Calculations on P at the Se position (site 5 of 5) in Sn3SSe5 (P3m1, trigonal) (substituted fraction x = 1/20) with DFT-LDA (remark: doubtful: the moment doesn't fit the electron count, so bands are partly filled on this k-mesh) yield a net spin magnetic moment per cell of 0.891 Bohr magnetons and a maximum site-projected spin moment of 0.319 Bohr magnetons.

Calculations on In2GaAlAs4(010) (Cm, monoclinic) (film 6.2 angstroms in thickness) with DFT (PBE) yield an electron affinity (EA) of 4.6 eV.

With revPBE, we obtain for Ta2AsP(11-20) (P-6m2, hexagonal) (film 5.0 angstroms in thickness) a density of states within about 0.2 eV of the Fermi energy of 0.531 states/eV per atom.

With r2SCAN meta-GGA, we obtain for the (10-11) surface of T2-MgAl2C2 (P-3m1) (7.9 Å film) an average nearest-neighbour interatomic distance of 2.071 Å, a z_max − z_min of the slab's atomic positions of 6.507 Å and a shortest nearest-neighbor distance of 1.957 Å.

With DFT (PBE), we obtain for B2 ScRu a density of states within about 0.4 eV of the Fermi energy of 0.887 states/eV per atom, a Voigt–Reuss–Hill shear modulus of 55.37 GPa, a Young's modulus (Voigt–Reuss–Hill average) of 147.3 GPa, a single-crystal elastic constant C11 of 245.5 GPa, a single-crystal elastic constant C12 of 93.57 GPa and a single-crystal elastic constant C44 of 44.73 GPa. In the lab, it shows a Young's modulus of 155 GPa (B2).

Calculations on SnGeN2(010) (Ima2, orthorhombic) (film 3.9 angstroms in thickness) with DFT (PBE) yield an average nearest-neighbour interatomic distance of 1.893 Å, a z_max − z_min of the slab's atomic positions of 2.252 Å and a shortest nearest-neighbor distance of 1.758 Å.

With HSE06@PBE, we obtain for a substitutional Si atom in rhombohedral graphite (C) (R-3m, rhombohedral) (substituted fraction x = 1/32) (remark: doubtful: the k-points may have missed a band edge, or a crossing of bands) a calculated width of the largest electronic gap close to EF of 0.246 eV and a calculated gap between the highest occupied and lowest unoccupied levels of 0.246 eV. In the lab, C (diamond, Fd-3m) shows a band gap of 5.47 eV (undoped).

With PBE+D3(BJ), we obtain for As at the S position (next to 3 Mo) in MoVS4 (P-6m2, hexagonal) (25% As doping) a density of states within about 0.4 eV of the Fermi energy of 0.710 states/eV per atom.

With r²SCAN+D3(BJ), we obtain for Zn at the In position in YSc2InN4 (I-4m2, tetragonal) (-0.75% biaxial strain in the (001) plane, 1/5 doping) a ΔE_sub of 1.3 eV.

Calculations on W4GaS8(001) (F-43m, cubic) (film 4.9 angstroms in thickness) with DFT (PBEsol) yield a density of states within about 0.2 eV of the Fermi energy of 0.388 states/eV per atom.

With DFT (PBE), we obtain for the (100) surface of Sr2HfTiO6 (I4/m) (5.6 Å film) an electron affinity (EA) of 1.8 eV.

With r²SCAN+D4, we obtain for BiSbTe3 (P2/m, monoclinic) a CBM effective mass of 0.12 mₑ.

Calculations on a 2D form of ZrTiSe2Te2 (Pm, monoclinic) (layer number N = 1) with PBE+D3(BJ) (remark: doubtful) yield a work function Φ of 4.8 eV.

Calculations on BaSrZr2O6 (Fm-3m) with MACE-MPA-0 (machine-learned potential) yield an enthalpy of formation of -3.4 eV atom⁻¹.

Calculations on ferroelectric LiNbO3(11-20) (R3c, rhombohedral) (film 5.2 angstroms in thickness) with DFT (PBE) yield an IP of 6.7 eV.

With optB88-vdW, we obtain for B2 CuZn(110) (film 6.2 angstroms in thickness) a surface energy per unit area of 1.6 J m⁻².